Calculated properties

Formula, Symmetry, System, Functional, D(E) averaged from about 0.2 eV below to about 0.2 eV above EF [states/eV per atom]
TaW5Mo, Fmm2, (001) plane strained biaxially by -4.5%, r2SCAN+SOC, 0.391
Hf2CSe, P6_3/mmc, -, MGGAC, 0.170